Calculated properties

amorphous InGaZnO4 (cooled at 3 K/ps), O atom (bonded to 3 Ga and 1 Zn; 3.68 Å from the defect) at interstitial H (charge +1; as a hydroxyl; nearest metals Ga at 2.3 Å, Ga at 2.4 Å, In at 2.6 Å, Ga at 3.0 Å and Ga at 3.0 Å) by HSE06 on r2SCAN geometries (remark: such values missed their lab check; a learned potential made the glass) => oxygen-17 quadrupolar coupling C_Q -3.52 MHz